GaAl2Te3 (C2/m) was studied in rev-vdW-DF2, where its E_f equals -0.4 eV atom⁻¹. Within MACE-MPA-0 (machine-learned potential), Y9In3O2 (P-3m1) is found to have a lowest zone-center optical phonon frequency (negative if imaginary) of 58.37 1/cm. K4Na2SbBi (P-6m2) (-3.6% strain along the [1-100] axis, no transverse cell relaxation) was studied in TASK, where its computed E_gap equals 1.7 eV. Cr2NiCu (P4/mmm) was studied in EV93, where its net magnetization equals 0.0 μ_B/atom. Within optB88-vdW, PdCo3GeSi3 (R3) is found to have a mean atomic volume of 12 Å^3/atom. Within DFT-r2SCAN, Hf4TeS (P-6m2) (P-6m2 site ordering, fraction of unlike pairs = 50%) is found to have an E_f of -0.8 eV atom⁻¹. Within B3LYP, Fr2AsOF5 (I4mm) (at 6 GPa) is found to have a computed smallest direct gap of 5.475 eV. RbLiH2Br2Cl2 (C2) (C2 site ordering, fraction of unlike pairs = 22%) was studied in DFT-HSE06, where its E_f equals -1.2 eV atom⁻¹. Within TM, LaMn2Si2N (Cmmm) (uniaxial strain ∥ [100]: +1%) is found to have a N(E) within ~0.4 eV of E_F of 0.580 states/eV per atom and a maximum local spin moment of 2.201 Bohr magnetons. C5H4P2O3Te2 (P-1) was studied in PBEsol+D3, where its harmonic mean of the directional hole effective masses equals 1.263 m0. Ti3NbO8 (Cmmm) was studied in DFT-PBEsol, where its net magnetization equals 0.1 μ_B/atom. ZnSc4As4S (R3m) (uniaxial strain ∥ [11-20]: -1%) was studied in DFT-r2SCAN, where its mean atomic volume equals 27 Å^3/atom. Within DFT-PBEsol, CsYS2 (R-3m) is found to have a harmonic mean of the directional hole effective masses of 0.550 m0. Within DFT-HSE06, zinc hexafluorozirconate (P-31c) is found to have a computed smallest direct gap of 8.512 eV. Ag2SrCaMg2Si2N6 (C2) was studied in MACE-MPA-0+D3(BJ) (machine-learned potential) (remark: without LO-TO splitting), where its top zone-centre optical mode equals 833 1/cm. Within DFT-r2SCAN, LiNbPt2 (P4/mmm) (remark: doubtful) is found to have a mean magnitude of the group velocity on the Fermi surface of 5.824 10⁵ m/s.